Simulation summary

Ba3Pd7In2 (space group C2/m), Pb substituting for In, 1 in 6 by PBEsol -> electronic DOS in a window of about ±0.4 eV centered on the Fermi energy 0.433 states/eV per atom
HfZr5P2As2 (space group Cm) by PBEsol -> electronic DOS in a window of about ±0.4 eV centered on the Fermi energy 0.622 states/eV per atom, energy relative to the composition-weighted average of Hf3PAs and Zr3PAs in their Cmcm forms 2.594 meV per atom